Compound; Symmetry; System; Theory; Density of states within about 0.2 eV of the Fermi level [states/eV per atom]; Spin polarisation near the Fermi level [%]; Largest spin moment on one atom [μB]
Fe2AsI; P4mm; 2D sheet, 1-layer; LDA; 0.583; 6.61; 2.237